bare β-Si3N4(0001), C atom (in C2H5; bonded to 3 H and C; one of 3 alike) of reacted AlEt3 (split into Al (on N) and 3 × C2H5 (on Si)), coverage 0.67 per nm²
functional: r2SCAN on r2SCAN+rVV10 geometries
remark: the surface is metastable, as it has a lower form; other products may be lower
Bader charge of C (ground state): 0.03 e
Bader charge of C (with the core hole, counting its charge): -1.09 e
adsorbate's gain of Bader electrons with the core hole (which overstates the charge transfer): 0.16
range of the initial-state C 1s shifts over the like atoms (highest less lowest): 0.35 eV